DFT results

Compound & Space group & Theory & Cell volume per atom [Å³ per atom] \\
\hline
hafnium tungsten nitride HfWN2 & P3m1 & PET-OMat-S (machine-learned potential) & 13 \\